HoNi2Si2 (space group I4/mmm) by r²SCAN -> ω_p 5.08 eV, root-mean-square Fermi velocity 4.76 ×10⁵ m/s, ρ_0 × λ 10.1 ×10⁻¹⁶ Ω m², ω_p,min 4.59 eV, plasma frequency along the direction where it is highest 5.94 eV, electrical resistivity times electron mean free path (ρ·λ) for transport along the best axis 8.04 ×10⁻¹⁶ Ω m²
GaGe2NiSr (space group I-4m2) by r²SCAN -> mean Bader atomic volume of strontium 18.0 Å3, mean Bader atomic volume of nickel 16.0 Å3, mean Bader atomic volume of gallium 16.4 Å3, mean Bader atomic volume of germanium 21.9 Å3
RhSbO4 (space group I41md) by r²SCAN -> splitting of the top two valence bands 0.25 eV
ordered W0.5Mo0.5SeS (space group P-6m2) by r²SCAN+rVV10 -> W 5d orbital occupancy per atom 5.0, VBM-referenced center of mass of the occupied W 5d partial DOS -3.03 eV, Mo 4d orbital occupancy per atom 5.1, VBM-referenced center of mass of the occupied Mo 4d partial DOS -3.84 eV, Se 4p orbital occupancy per atom 4.2, VBM-referenced center of mass of the occupied Se 4p partial DOS -3.57 eV
CrF6K2Sn (space group C2/m) by r²SCAN+U -> formation energy -2.70 eV atom⁻¹
Ce3Na4NdS8 (space group R-3m) by r²SCAN shifted to the HSE06 gap (remark: 4f levels left out) -> direct-transition absorption onset at α = 1 × 10⁴ cm⁻¹ 2.98 eV, calculated onset–gap separation (E_onset − E_gap) 0.09 eV, direct-transition absorption onset at α = 10 × 10⁴ cm⁻¹ 5.35 eV, α_direct at λ = 589 nm 0.00 per μm, ideal solar cell efficiency for a 0.5 μm thick absorber with direct absorption only 4.4 %
Ag3Bi3MnSe8 (space group R-3m) by r²SCAN+rVV10 -> K_0 56 GPa
C3Mo2Sc4Si3 (space group C2/c) by r²SCAN -> N(E_F) 0.26 per eV per atom
TlHgO(PO4) (space group C2/c) by r²SCAN -> ΔE_hull 7 meV per atom, cohesive energy (E_coh) 3.94 eV atom⁻¹, density ρ 7.73 g/cm3, ΔE_f with SOC -1.410 eV atom⁻¹
InGa2CrS6 (space group C2/c) by r²SCAN -> paramagnetic Curie–Weiss temperature 56 K
NbPd6V (space group P4/mmm) by r²SCAN -> Nb 4d partial density of states at the Fermi level per eV per Nb atom 0.82, V 3d partial density of states at the Fermi level per eV per V atom 0.90, Pd 4d partial density of states at the Fermi level per eV per Pd atom 0.12
Na2O13P2V3 (space group Pccn) by HSE -> calculated smallest direct band-gap energy E_g,dir 2.54 eV
Cl5NaPu (space group C2/c) by r²SCAN+U -> Bader partial charge averaged over Na sites 0.90 e, Bader partial charge averaged over Pu sites 2.32 e, Bader partial charge averaged over Cl sites -0.64 e
Au4Cu15Pt (space group P4/mmm) by r²SCAN -> average interband ε₂ between 800 and 2500 nm 46
C5H5CuN4 (space group Pca21) by r²SCAN+rVV10 -> calculated smallest direct band-gap energy E_g,dir 1.87 eV
Fe4RhW (space group F-43m) by r²SCAN -> mean atomic volume 12.5 Å3/atom